{"compound": "alpha-germanium monoselenide", "space_group": "Pnma, no. 62", "system": "Ta replacing Ge", "method": "DD-RSH-CAM", "distance from the Ta atom to its nearest neighbour, Se (charge 0) [Å]": 2.60, "displacement of the Ta atom from the lattice site (charge 0) [Å]": 0.84, "distance from the Ta atom to its nearest neighbour, Se (charge -1) [Å]": 2.56, "displacement of the Ta atom from the lattice site (charge -1) [Å]": 0.85, "distance from the Ta atom to its nearest neighbour, Se (charge -2) [Å]": 2.56, "displacement of the Ta atom from the lattice site (charge -2) [Å]": 0.91}
{"compound": "2H-tungsten(IV) selenide", "space_group": "P63/mmc, no. 194", "system": "Ta at an interstitial site", "method": "r2SCAN+rVV10", "distance from the Ta atom to its nearest neighbour, Se (charge 0) [Å]": 2.29, "distance from the Ta atom to its nearest neighbour, Se (charge -2) [Å]": 2.31}
{"compound": "Ta_Mo with adjacent adsorbed H in monolayer 2H-MoSe2 without substrate", "method": "HSE06", "remark": "the same atoms are lower as another defect; such sites, shapes and spins missed their lab check", "distance from the Ta atom to its nearest neighbour, Se (charge -1) [Å]": 2.56, "Bader charge of the Ta atom (charge -1) [e]": 1.66, "distance from the H atom to its nearest neighbour, Se (charge -1) [Å]": 1.52, "height of the H atom above the sheet's outer atomic plane (charge -1) [Å]": 1.14, "Bader charge of the H atom (charge -1) [e]": -0.08}
{"compound": "As2Se3", "space_group": "C2/m", "system": "Ta on As's site, on the 4i site with 6 Se neighbours at a mean 2.68 Å", "method": "DD-RSH-CAM", "remark": "this charge state isn't settled", "distance from the Ta atom to its nearest neighbour, Se (charge +2) [Å]": 2.44, "displacement of the Ta atom from the lattice site (charge +2) [Å]": 0.03, "distance from the Ta atom to its nearest neighbour, Se (charge 0) [Å]": 2.43, "displacement of the Ta atom from the lattice site (charge 0) [Å]": 0.20, "distance from the Ta atom to its nearest neighbour, Se (charge -2) [Å]": 2.58, "displacement of the Ta atom from the lattice site (charge -2) [Å]": 0.59}
{"compound": "cristobalite-like germanium(IV) selenide", "space_group": "I-42d, no. 122", "system": "Ta replacing Ge", "method": "r2SCAN+rVV10", "distance from the Ta atom to its nearest neighbour, Se (charge +1) [Å]": 2.42, "displacement of the Ta atom from the lattice site (charge +1) [Å]": 0.02, "distance from the Ta atom to its nearest neighbour, Se (charge 0) [Å]": 2.44, "displacement of the Ta atom from the lattice site (charge 0) [Å]": 0.01, "distance from the Ta atom to its nearest neighbour, Se (charge -1) [Å]": 2.46, "displacement of the Ta atom from the lattice site (charge -1) [Å]": 0.37}
{"compound": "zinc(II) selenide", "system": "Ta at an interstitial site", "method": "HSE06", "distance from the Ta atom to its nearest neighbour, Se (charge +3) [Å]": 2.68, "distance from the Ta atom to its nearest neighbour, Zn (charge +2) [Å]": 2.73, "distance from the Ta atom to its nearest neighbour, Zn (charge +1) [Å]": 2.52}